Computed values

5-atom niobium nucleus on the clean TiC(100) surface, lowest total energy among the structures sampled, no cluster-surface reaction by r2SCAN+rVV10 (remark: this method missed its lab check; rests on an intact structure that is metastable against reacting with the surface) -> binding energy relative to separate adsorbed clusters of 3 and 2 atoms (positive if bound) 1.91 eV